a free-standing (0001) film of 6 cation layers cut from layered hexagonal (P63/mmc) AlN, indexed on a 3.3 × 3.3 × 4.1 Å cell, bare | r2SCAN+rVV10 (remark: not checked against measurements) | surface stress along the cell's 3.29 Å edge (positive if tensile): 4.59 N/m | surface stress perpendicular to the cell's 3.29 Å edge (positive if tensile): 4.59 N/m | magnitude of the shear surface stress along the cell's 3.29 Å edge: 0.00 N/m